formula; space group; system; functional; result; measured
wurtzite MgS; P63mc; -; DFT-PBEsol; static k value 6.7; MgS (rock salt, Fm-3m): static permittivity = 11
CuNi3In2; P-6m2; (0001) in-plane biaxial strain of -1%; SevenNet-l3i5 (machine-learned potential); "E(ε) − E(0) 2.333 meV atom⁻¹; average in-plane stress (σ_xx + σ_yy)/2 (tensile > 0) -2.383 GPa"; -
Nb4AlC3; P63/mmc; (11-20) in-plane biaxial strain of -1.5%; PET-OMAD-S (machine-learned potential); mean atomic volume 12.5 Å³/atom; -
PdNi3SiGe3; Pm; -; MACE-MPA-0 (machine-learned potential); formation energy from the elements -0.37 eV atom⁻¹; -
ScLuO3; P3m1; -; DFT-PBEsol; formation energy from the elements -3.56 eV atom⁻¹; -
InGaAl2P4; Cm; (001) in-plane biaxial strain of -3%; DFT-PBE; theoretical smallest direct gap 1.612 eV; -
lutetium monoselenide; Fm-3m; lattice parameters set to LuS values; DFT-PBE; "density of electronic states g(E) within roughly 0.2 eV on either side of the Fermi level 0.405 states/eV per atom; avg. Fermi velocity v_F 9.852 10⁵ m/s"; -
Cd2SiMoO7; Cm; under uniaxial strain of -3% in the [010] direction, other dimensions fixed; DFT-PBEsol; uniaxial tensile stress (negative in compression) -3.243 GPa; -
CuNiS2; P-6m2; -; MACE-MPA-0 (machine-learned potential); lowest optical-branch frequency at the BZ center (negative for an imaginary mode) -49.78 cm-1; -
TiMoN2; P-3m1; -; DFT-PBEsol; lowest optical-branch frequency at the BZ center (negative for an imaginary mode) 234.4 cm-1; -
BaSrZr2O6; P4/mmm; -; LDA+U; theoretical band-gap energy 3.22 eV; -
Ti2HfCN2; I4mm; +2.4% biaxial strain in the (001) plane; PET-MAD-S 1.6 (machine-learned potential); mean atomic volume 11.0 Å³/atom; -
PbGe; I-4m2; -; PW91; mean atomic volume 26.6 Å³/atom; -
MoCu; R-3m; -; DFT-PBEsol; mean atomic volume 13.7 Å³/atom; -
HfZr2CN2; P3m1; -2.4% uniaxial strain along [0001]; PET-OMAD-S (machine-learned potential); "E(ε) − E(0) 6.681 meV atom⁻¹; uniaxial tensile stress (negative in compression) -7.359 GPa"; -
Y2ScInN4; Pmmm; -; PET-MAD-S 1.6 (machine-learned potential); bulk modulus 171 GPa; -